First-principles data

We ran r2SCAN on Sc4IrAl (space group F-43m) and found that its distance between the nearest scandium and iridium atoms is 2.61 Å, its first-neighbor distance r(Al–Al) is 2.86 Å and its distance between the nearest scandium and aluminum atoms is 3.04 Å.
When Y4Ag3Au2 (space group P-3m1) is calculated with r2SCAN, the first-neighbor distance r(Ag–Ag) is 2.85 Å, the distance between the nearest yttrium and gold atoms is 2.94 Å and the distance between the nearest yttrium and silver atoms is 3.07 Å.
When orthorhombic Ni4Zn3Zr (space group Pmma, no. 51) is calculated with r2SCAN, the distance between the nearest nickel and zinc atoms is 2.48 Å and the distance between the nearest zirconium and nickel atoms is 2.63 Å.
We ran r²SCAN+rVV10 on BaSmCuTeSe2 (space group Cmcm) and found that its distance between the nearest copper and selenium atoms is 2.47 Å, its distance between the nearest copper and tellurium atoms is 2.65 Å, its distance between the nearest samarium and selenium atoms is 2.93 Å and its distance between the nearest barium and selenium atoms is 3.28 Å.
We ran r2SCAN on rhombohedral HfSc (space group R-3m, no. 166) and found that its first-neighbor distance r(Hf–Hf) is 3.09 Å and its first-neighbor distance r(Sc–Sc) is 3.22 Å.
When Li2CePuSe4 (space group P2/m) is calculated with r2SCAN, the distance between the nearest lithium and selenium atoms is 2.88 Å, the distance between the nearest plutonium and selenium atoms is 2.93 Å and the distance between the nearest cerium and selenium atoms is 2.96 Å.
We ran r2SCAN on monoclinic Ba5Mg (space group C2/m, no. 12) and found that its distance between the nearest barium and magnesium atoms is 3.76 Å and its first-neighbor distance r(Ba–Ba) is 4.25 Å.
When tetragonal Cu4LaNi2 (space group I4/mmm, no. 139) is calculated with r2SCAN, the first-neighbor distance r(Cu–Cu) is 2.45 Å, the first-neighbor distance r(Ni–Ni) is 2.46 Å and the distance between the nearest lanthanum and copper atoms is 2.74 Å.